DFT results

With a dielectric-dependent hybrid + SOC, we obtain for the interface of LaGaO3 with PbZr0.5Ge0.5O3 on a (001) PbZr0.5Ge0.5O3 substrate a ΔEv (first layer relative to the second layer) of -0.856 eV, a calculated bandgap of the first layer of 5.473 eV and a calculated bandgap of the second layer of 3.348 eV.
With r2SCAN+rVV10, we obtain for cubic GeTe(100) with a tetragonal ZrO2(001) overlayer an ideal work of separation (W_sep) of 0.52 J/m^2, a shortest interatomic distance across the interface of 1.91 angstrom and a dipole-induced potential shift at the interface of -0.40 eV.
Calculations on the HfSeS/WSe2 vdW heterojunction with r2SCAN+rVV10 with HSE06 band edges yield a ΔEc (top layer relative to the bottom layer) of -1.195 eV.
With r2SCAN+rVV10, we obtain for In(101) on In2O3(0001) (corundum structure) an interfacial spacing d of 1.98 angstrom.